LiF (Fm-3m), O substituting for F, 1 in 27
functional: TASK
net spin moment of the cell: 1 μB
largest spin moment on one atom: 0.541 μB

cubic strontium stannate (No. 221), Bi-on-Sn substitution, 1 out of 8
functional: mBJ
net spin moment of the cell: 0.926 μB
largest spin moment on one atom: 0.210 μB

Hf2ZrSe6 (No. 164), neutral Hf-site vacancy, periodic cell with 36 atoms
functional: PBE+D3(BJ)
remark: doubtful: the moment doesn't fit the electron count, so bands are partly filled on this k-mesh
net spin moment of the cell: 1.751 μB
largest spin moment on one atom: 0.185 μB

ordered Hf0.5Zr0.5Se2, neutral Hf-site vacancy in a sheet, periodic cell with 24 atoms
functional: PBEsol
remark: doubtful
net spin moment of the cell: 0.461 μB
largest spin moment on one atom: 0.038 μB

PbSnF4 (lead tetrafluorostannate) (No. 20), Al-on-Sn substitution, 1 out of 4
functional: HSE06
remark: doubtful
net spin moment of the cell: 0.998 μB

CrSiTe3 (chromium silicon telluride) (No. 148), Ga-on-Si substitution, 1 out of 6
functional: PBE+D3(BJ)
remark: doubtful: the moment doesn't fit the electron count, so bands are partly filled on this k-mesh
net spin moment of the cell: 18.12 μB
largest spin moment on one atom: 2.835 μB

zinc-blende gallium(III) arsenide, neutral As-site vacancy, periodic cell with 32 atoms
functional: PBEsol
remark: doubtful
net spin moment of the cell: 0.314 μB
largest spin moment on one atom: 0.017 μB

ScInAl2S6 (No. 146), Hg-on-Al substitution (site 1 of 2), 1 out of 8
functional: r2SCAN
net spin moment of the cell: 0.995 μB
largest spin moment on one atom: 0.114 μB

CsMnSb (No. 129), Bi-on-Sb substitution, 1 out of 8
functional: PBE
net spin moment of the cell: 0.000 μB
largest spin moment on one atom: 4.484 μB

Mo3SeS5, Br substituting for S (site 1 of 3) in a sheet, 20% Br
functional: LDA
remark: doubtful
net spin moment of the cell: 0.001 μB
largest spin moment on one atom: 0.000 μB

TiSiO4 (C2), N substituting for O (site 1 of 2), under +0.5% of biaxial strain in the (110) plane ({100} on the underlying cubic axes), 6.25% N
functional: PBE
net spin moment of the cell: 1 μB
largest spin moment on one atom: 0.528 μB

ordered Mg0.5Zn0.5Se (No. 156), In-on-Zn substitution, 1 out of 9
functional: r2SCAN+D3(BJ)-ATM
remark: doubtful: the moment doesn't fit the electron count, so bands are partly filled on this k-mesh
net spin moment of the cell: 0.500 μB
largest spin moment on one atom: 0.107 μB

CdInAlO4 (No. 160), neutral Al-site vacancy, periodic cell with 28 atoms
functional: PBE
net spin moment of the cell: 3 μB
largest spin moment on one atom: 0.456 μB

ordered Hf0.5Ti0.5O2 (No. 11), neutral Ti-site vacancy, periodic cell with 24 atoms
functional: PBE
net spin moment of the cell: 2 μB
largest spin moment on one atom: 0.620 μB

InGa3Al2P6 (P3m1), neutral P vacancy (site 3 of 6), 36-atom cell
functional: LAK
net spin moment of the cell: 1 μB
largest spin moment on one atom: 0.159 μB

YScInN3 (No. 107), neutral N-site vacancy (next to 1 In, 4 Sc and 1 Y), periodic cell with 30 atoms
functional: r2SCAN+rVV10
remark: doubtful
net spin moment of the cell: 0.111 μB
largest spin moment on one atom: 0.012 μB